{"formula": "the aqueous cleavage of the Si-N bond of SiF3-NHBH2 (a cluster model of SiBN) by water", "case": "3 further explicit waters, in pure water, associative path", "xc": "ωB97M-V/C-PCM//B3LYP-D4", "remark": "this method missed its lab check; in ωB97M-V/SMD it lies below a neighboring minimum, so is no barrier from that side", "Gibbs energy of the third transition state relative to the separated reactants (Si-N breaks, 25 °C) [kJ/mol]": 16.5}
{"formula": "hydrolytic cleavage of the silicon–oxygen bond of the SiO₂ model compound SiF₃-OSiH₃ by H₃O⁺ in aqueous acid", "case": "1 explicit waters beyond the reactants, c(etchant) = 1 mol/L, associative", "xc": "ωB97M-V/C-PCM//B3LYP-D4", "remark": "this method missed its lab check; in ωB97M-V/SMD it lies below a neighboring minimum, so is no barrier from that side; with so few waters the separated reactants lie too high, so the etchant seems too reactive", "Gibbs energy of the third transition state relative to the separated reactants (Si-O breaks, 25 °C) [kJ/mol]": 82.8}
{"formula": "combined attack of H₃PO₄ and H₃O⁺ on a Si(OSiH₃)(OH)₂-OSiH₃ cluster representing SiO₂ with Si–O bond rupture in aqueous medium", "case": "3 extra explicit H2O, [preassociated etchant] = 1 M, associative mechanism", "xc": "LC-ωPBE-D3(BJ)/SMD//B3LYP-D4", "remark": "this method missed its lab check; in ωB97M-V/SMD it lies below a neighboring minimum, so is no barrier from that side", "Gibbs energy of the third transition state relative to the separated reactants (Si-O breaks, 25 °C) [kJ/mol]": 72.8}
{"formula": "Si–Si scission by aqueous HF/H₃O⁺ in SiH(OH)₂-SiH₃ (Si cluster model)", "case": "3 extra explicit H2O, [preassociated etchant] = 1 M, associative mechanism", "xc": "r²SCAN-D4/SMD//B3LYP-D4", "remark": "this method missed its lab check; in ωB97M-V/SMD it lies below a neighboring minimum, so is no barrier from that side", "Gibbs energy of the third transition state relative to the separated reactants (3 H transfers, 25 °C) [kJ/mol]": 59.4}
{"formula": "breaking of the Si–O bond by an aqueous H₂PO₄⁻ ion in a Si(NH₂)₃-OSiH₃ cluster representing silicon oxynitride", "case": "with 3 extra explicit water molecules and 1 M etchant, via an associative route", "xc": "LC-ωPBE-D3(BJ)/SMD//B3LYP-D4", "remark": "this method missed its lab check; in ωB97M-V/SMD it lies below a neighboring minimum, so is no barrier from that side", "Gibbs energy of the third transition state relative to the separated reactants (H transfer, 25 °C) [kJ/mol]": -12.5}
{"formula": "aqueous Si-O scission with H₃PO₄ as the etching species (SiF₃-OSi(OH)₃ cluster for SiO₂)", "case": "1 explicit waters beyond the reactants, c(etchant) = 1 mol/L, associative", "xc": "ωB97M-V/C-PCM//B3LYP-D4", "remark": "this method missed its lab check; in ωB97M-V/SMD it lies below a neighboring minimum, so is no barrier from that side", "Gibbs energy of the third transition state relative to the separated reactants (H transfer, 25 °C) [kJ/mol]": 28.2}
{"formula": "aqueous cleavage of the Ge-Ge bond of Ge(OH)-Ge at a corner of a ten-atom germanium cage capped with H, as on a (111) face (a cluster model of germanium), by HF₂⁻", "case": "with 3 extra explicit water molecules and 1 M etchant, via an associative route", "xc": "r²SCAN-D4/SMD//B3LYP-D4", "remark": "this method missed its lab check; in ωB97M-V/SMD it lies below a neighboring minimum, so is no barrier from that side", "Gibbs energy of the third transition state relative to the separated reactants (2 H transfers, 25 °C) [kJ/mol]": 112.5, "Gibbs energy of the fourth transition state relative to the separated reactants (H transfer, 25 °C) [kJ/mol]": 110.4}
{"formula": "HF-mediated Si–N bond cleavage in the Si(NHSiH₃)F₂-NHSiH₃ cluster model of SiN_x in water", "case": "with 3 extra explicit water molecules and 1 M etchant, via an associative route", "xc": "r²SCAN-D4/SMD//B3LYP-D4", "remark": "this method missed its lab check", "Gibbs energy of the third transition state relative to the separated reactants (Si-O forms, 25 °C) [kJ/mol]": 9.9, "Gibbs energy of the third intermediate relative to the separated reactants (adduct, 25 °C) [kJ/mol]": -7.2}
{"formula": "the aqueous cleavage of the Si-Ge bond of SiF3-Ge(SiH3)3 (a cluster model of SiGe) by water", "case": "3 further explicit waters, in pure water, associative path", "xc": "LC-ωPBE-D3(BJ)/SMD//B3LYP-D4", "remark": "this method missed its lab check; in ωB97M-V/SMD it lies below a neighboring minimum, so is no barrier from that side", "Gibbs energy of the third transition state relative to the separated reactants (H transfer, 25 °C) [kJ/mol]": 46.4}
{"formula": "the aqueous cleavage of the B-O bond of BF2-OSi(OH)3 (a cluster model of borosilicate glass) by two HF", "case": "3 further explicit waters, etchant at 1 mol/L, its parts already together, associative path", "xc": "LC-ωPBE-D3(BJ)/SMD//B3LYP-D4", "remark": "this method missed its lab check; no saddle was found, so a constrained structure stands in for it", "Gibbs energy of the third transition state relative to the separated reactants (B-O breaks, 25 °C) [kJ/mol]": 46.9}
{"formula": "Ga–N bond cleavage in GaF₂(H₂O)-NHGa(OH)₂(H₂O) (a cluster model of GaN) by HF₂⁻ in aqueous solution", "case": "extra explicit waters: 3, etchant: 1 M, path: new group binds to the metal first", "xc": "r²SCAN-D4/SMD//B3LYP-D4", "remark": "this method missed its lab check; no saddle was found, so a constrained structure stands in for it; includes the metal's uptake of water; the metal may hold too few waters; forms with a further bridge, which can be much lower, were left out", "Gibbs energy of the third transition state relative to the separated reactants (Ga-N breaks, 25 °C) [kJ/mol]": 9.3}
{"formula": "the aqueous cleavage of the Si-O bond of Si(OH)2F-OSiH3 (a cluster model of SiO2) by HF", "case": "4 further explicit waters, etchant at 1 mol/L, associative path", "xc": "DLPNO-CCSD(T)/CBS//B3LYP-D4 plus ωB97M-V/SMD solvation", "remark": "this method missed its lab check; in ωB97M-V/SMD it lies below a neighboring minimum, so is no barrier from that side", "Gibbs energy of the third transition state relative to the separated reactants (Si-O breaks, 25 °C) [kJ/mol]": 38.5}
{"formula": "the aqueous cleavage of the Si-Ge bond of Si(GeH3)(OH)2-GeH3 (a cluster model of SiGe) by water", "case": "4 further explicit waters, in pure water, associative path", "xc": "PBE0-D3(BJ)/SMD//B3LYP-D4", "remark": "this method missed its lab check; in ωB97M-V/SMD it lies below a neighboring minimum, so is no barrier from that side", "Gibbs energy of the third transition state relative to the separated reactants (H transfer, 25 °C) [kJ/mol]": 42.2}
{"formula": "Si–N bond scission by N(CH₃)₄⁺/OH⁻ in water for the Si(NH₂)F₂-NHSiH₃ cluster model of silicon nitride", "case": "3 extra explicit H2O, [preassociated etchant] = 1 M, associative mechanism", "xc": "LC-ωPBE-D3(BJ)/SMD//B3LYP-D4", "remark": "this method missed its lab check; in ωB97M-V/SMD it lies below a neighboring minimum, so is no barrier from that side", "Gibbs energy of the third transition state relative to the separated reactants (Si-N breaks and H transfer, 25 °C) [kJ/mol]": 5.1}
{"formula": "F⁻-mediated aqueous cleavage, with NH₄⁺, of the Si-Si bond of SiHF-Si on a cage edge, in a ten-atom silicon cluster model capped with H mimicking a (100) face", "case": "3 extra explicit H2O, [preassociated etchant] = 1 M, associative mechanism", "xc": "ωB97M-V/SMD//B3LYP-D4", "remark": "this method missed its lab check; in ωB97M-V/SMD it lies below a neighboring minimum, so is no barrier from that side", "Gibbs energy of the third transition state relative to the separated reactants (Si-O forms, 25 °C) [kJ/mol]": 48.3}
{"formula": "the aqueous cleavage of the Si-H bond of SiH(SiH3)(OH)-H (a cluster model of silicon) by OH⁻", "case": "3 further explicit waters, etchant at 1 mol/L, associative path", "xc": "PBE0-D3(BJ)/SMD//B3LYP-D4", "remark": "this method missed its lab check; in ωB97M-V/SMD it lies below a neighboring minimum, so is no barrier from that side", "Gibbs energy of the third transition state relative to the separated reactants (H transfer, 25 °C) [kJ/mol]": 5.4}